formula & system & functional & remark & infrared intensity (per cell, field normal to the surface) [km/mol] \\
\hline
Q³ α-cristobalite SiO$_2$(101) surface (4.9 SiOH nm⁻²) & band of the Hf-Cl stretch of Cl bonded to Hf (one mode per cell) at the reacting site after the step O-HfCl3* + H → O-HfCl2* + HCl (earlier: HfCl4 binds at O-H and loses Cl as HCl), A$_{cell}$ = 1.6 nm² & rev-vdW-DF2 & not checked against measurements; the product may have lower forms; less sure, as it couples to atoms that were held & 5.4 \\